Formula & Case & Functional & Result \\
\hline
solid Al2(OtBu)2(Me)2Cl2 & molecular crystal, space group P21/c, 2 formula units per primitive cell, hypothetical packing copied from the Ga analogue & rev-vdW-DF2 & mean Al–Cl bond distance 2.163 Å; mean Al–O bond distance 1.841 Å; mean Al–C bond distance 1.945 Å; smallest intermolecular Cl–H separation 2.74 Å; closest intermolecular H···H contact 2.38 Å; smallest intermolecular C–H separation 3.03 Å \\
solid Al(C7H13N)Cl2H (C7H13N has SMILES C1CN2CCC1CC2) & molecular crystal, space group P21/c, hypothetical packing copied from the Ga analogue & rev-vdW-DF2 & mean Al–Cl bond distance 2.162 Å; mean Al–N bond distance 1.981 Å; closest intermolecular H···H contact 2.10 Å; smallest intermolecular Cl–H separation 2.73 Å; smallest intermolecular C–H separation 2.79 Å; smallest intermolecular Al–C separation 4.32 Å \\
solid Al(C2H6Se)Cl3 (C2H6Se has SMILES C[Se]C) & molecular crystal, space group Pbcm, 4 formula units per primitive cell & rev-vdW-DF2 & mean Al–Cl bond distance 2.140 Å; mean Al–Se bond distance 2.516 Å; smallest intermolecular Cl–H separation 2.77 Å; smallest intermolecular Cl–C separation 3.51 Å; closest intermolecular Cl···Cl contact 3.59 Å; smallest intermolecular Se–Al separation 3.99 Å \\